First-principles data

Crystal, Symmetry, System, Method, Remark, Net magnetic moment [μB/atom]
Ti₄IrCu, -, "(110) slab, around 8 angstroms thick, outermost copper swapped out for lithium", HISS, -, 0.35
tetragonal V₂Fe₄Ni₃Pt₃, I4/mmm, -, optPBE-vdW, -, 1.00
AgSnMnTe₃, -, "(001) slab, ~9 Å thick, indexed on the ordered crystal's axes", LDA, -, 0.67
tetragonal Fe₃Pt₂Ni, P4/mmm, "(101) facet, 10.3 Å thick", vdW-DF-cx, -, 1.72
Sr2MnO3Cl, P4/nmm, "(100) surface, 9.6 Å film", PBEsol, -, 0.57
orthorhombic Fe₃N₂, Pnma, "(001) facet, 22.0 Å thick", HISS, -, 1.89
tetragonal CaCo₂As₂, P4/nmm, "(100) facet, 8.1 Å thick", optPBE-vdW, -, 0.00
hexagonal Gd₂O₂S, P3̄m1, "(112̄0) facet, 5.7 Å thick", r²SCAN, -, 2.80
monoclinic Ni₄Au₂Cu₂Ag, Cm, -, HSE06, -, 0.42
tetragonal Fe₄Pt₅Ni₄, I4/m, "(101) facet, 10.3 Å thick", r²SCAN, -, 1.41
Ti2FeCoSb2, R3m, "(11-20) surface, 6.2 Å film", PBEsol, doubtful: the smearing may have much effect on the result, 0.17
orthorhombic NiTeO₄, Imma, "(110) facet, 4.3 Å thick", r²SCAN, not the ground state, 0.33